formula	space group	case	method	N(E) within ~0.4 eV of E$_{F}$ [states/eV per atom]
Ti$_{3}$Ta$_{2}$Si$_{3}$	Ama2	Sb replacing Si (Sb$_{Si}$) (site 3 of 3), 1 in 12	GGA-PBEsol	0.756
In$_{2}$NAs	P3m1	-	LAK	0.147
B$_{3}$N$_{2}$P	P3m1	S replacing N (S$_{N}$) (site 2 of 2), 1 in 8	GGA-PBEsol	0.092
rock-salt HfC	Fm-3m	B substituting for C, 1 in 16	LDA	0.163
HfNbN$_{2}$	P3m1	Zr replacing Hf (Zr$_{Hf}$), 1 in 9	GGA-PBE	0.352
Nb$_{3}$B$_{2}$	P4/mbm	-	GGA-PBEsol	0.313
PdNiSi	P$\bar{6}$2m	Ge replacing Si (Ge$_{Si}$) (next to 3 Ni and 6 Pd), 16.7% Ge	GGA-PBEsol	0.275
B20 rhodium germanide	P2$_{1}$3	Sn replacing Ge (Sn$_{Ge}$), 1 in 16	rev-vdW-DF2	0.318
Sn2GeSi	P3m1	As substituting for Sn (site 3 of 4), 1 in 16	GGA-PBEsol	0.174
ScRh$_{3}$B	R$\bar{3}$m	C replacing B (C$_{B}$), 1 in 7	GGA-PBEsol	0.495
TaW2Mo2N5	P-6m2	-	optB86b-vdW	0.502
Ti$_{2}$WAl$_{9}$	P4/mmm	neutral W-on-Al antisite (W$_{Al}$) (site 3 of 4), 24-atom cell	GGA-PBEsol	0.594